Computed values

crystal, space group, system, method, remark, result
Bi₂Se₃O₁₀, C2/c, "In at the Se position (4-fold site), 1 in every 6 substituted", DFT-r2SCAN, -, "doped-site bond distance d_avg, averaged over the 4 nearest neighbours 2.154 angstrom; atomic volume change ΔΩ/Ω0 1.975 %"
SrBi₂O₄, C2/m, "Zr at the Bi position (site 2 of 2), 1 in every 8 substituted", r2SCAN+D3(BJ), -, "doped-site bond distance d_avg, averaged over the 4 nearest neighbours 2.021 angstrom; atomic volume change ΔΩ/Ω0 -2.830 %"
C-type lutetium disilicate, -, "Ag at the Si position, 1 in every 6 substituted", DFT-HSE06, -, "doped-site bond distance d_avg, averaged over the 4 nearest neighbours 1.990 angstrom; atomic volume change ΔΩ/Ω0 3.355 %"
Au3NbTe4, P-43m, "Mg substituting for Au, 1 in 12", DFT-r2SCAN, -, "doped-site bond distance d_avg, averaged over the 4 nearest neighbours 2.752 angstrom; atomic volume change ΔΩ/Ω0 1.419 %"
monoclinic yttrium sesquioxide, -, "Si at the O position (site 3 of 5), 1 in every 27 substituted", DFT-HSE06, doubtful: the result may have an error that comes from the set-up or the analysis, "doped-site bond distance d_avg, averaged over the 4 nearest neighbours 2.661 angstrom"
6H-carborundum, -, "Cl at the C position (site 1 of 3), 1 in every 24 substituted", DFT-r2SCAN, "doubtful: the cell, or its vacuum, may be too small for this result", "doped-site bond distance d_avg, averaged over the 4 nearest neighbours 2.392 angstrom"
Ba₂Pd₄ZnAs₃, P4̄m2, "Pt at the Pd position (site 2 of 3), 1 in every 16 substituted", DFT-r2SCAN, "doubtful: the cells may differ in a second way, such as a distortion that only some of them made, so their differences needn't come from the stated change", "doped-site bond distance d_avg, averaged over the 4 nearest neighbours 2.567 angstrom"
Sc4GaAl3N8, Cm, "Si substituting for N (site 6 of 8), 1 in 24", DFT-HSE06, "doubtful: the cells may differ in a second way, such as a distortion that only some of them made, so their differences needn't come from the stated change", "doped-site bond distance d_avg, averaged over the 4 nearest neighbours 2.284 angstrom"
alpha-cristobalite germanium(IV) oxide, P4₁2₁2, "Na at the Ge position, 1 in every 8 substituted", DFT-r2SCAN, -, "doped-site bond distance d_avg, averaged over the 4 nearest neighbours 2.357 angstrom; atomic volume change ΔΩ/Ω0 -1.008 %"
La₂Zr₂O₇ (lanthanum zirconium oxide), Fd3̄m, "Ge at the O position (next to 4 La), 1 in every 28 substituted", DFT-r2SCAN, doubtful: a label or description may not fit the structure that was computed, "doped-site bond distance d_avg, averaged over the 4 nearest neighbours 2.538 angstrom"
In₃Ga₃PAs₅, Cm, "Ge at the Ga position (site 2 of 3), dopant: Ge, 16.7%", DFT-r2SCAN, "doubtful: the k-mesh, or the interpolation on it, may be too coarse", "doped-site bond distance d_avg, averaged over the 4 nearest neighbours 2.506 angstrom"
Zr3TiO8, P-43m, "Nb substituting for Ti, 1 in 4", DFT-r2SCAN, "doubtful: the run may have ended in a false, metastable or unconverged electronic or spin state", "doped-site bond distance d_avg, averaged over the 4 nearest neighbours 1.960 angstrom"